According to GGA-PBE, Zr3Ge3N8 [R-3m] has an elastic constant C44 of 82.86 GPa, a Poisson's ratio (Hill average) of 0.277, a longitudinal speed of sound in a polycrystal of 7.394 km/s, a transverse speed of sound in a polycrystal of 4.109 km/s and an elastic Debye temperature of 591.7 K.

According to LDA, BaMnSb2 [I4/mmm] (ε_biax = +2.4% in the (100) plane, all other strains zero) has a calculated band gap of 0.00 eV.

At the r²SCAN level, ZrWN2 [P-6] ((0001)-plane biaxial strain: -2%) shows a strain normal to the (0001) plane of 1.125 %.

At the GGA-PBEsol level, klockmannite CuSe [P63/mmc] (+1% biaxial strain in the (0001) plane) shows a strain normal to the (0001) plane of -0.427 %.

At the GGA-PBE level, W2MnC2 [P4/mbm] shows a largest spin moment on one atom of 1.700 μB.

At the GGA-PBEsol level, Pt2CoNiSi4 [Pm] shows a calculated band gap of 0.00 eV.

At the GGA-PBEsol level, europium(II) hydride [P4_2/mnm] shows an energy of formation of -0.42 eV/atom.

According to GGA-PBEsol, La2FeAlO6 [R-3] (under uniaxial strain of -1.5% in the [0001] direction) has a volume of 11.2 Å³/atom.

At the GGA-PBEsol level, MgMnOTe [Pm] shows a density of states within about 0.4 eV of the Fermi level of 0.352 states/eV per atom, a spin polarisation near the Fermi level of 4.17 % and a largest spin moment on one atom of 4.318 μB.

At the GGA-PBEsol level, ScAlSi2O7 [C2] shows a calculated smallest direct gap of 4.544 eV.

According to GGA-PBE, TaVN2 [Pmm2] has a density of 10.95 g/cm³, a mean distance to the nearest neighbour of 2.146 Å, a lattice constant a of 2.789 Å, a lattice constant b of 2.870 Å, a lattice constant c of 4.924 Å and a mean distance from the Ta site to its 6 nearest neighbours of 2.179 Å.

According to GGA-PBE, Co2OSeI2 [P4mm] has a net moment of 0.30 μB/atom.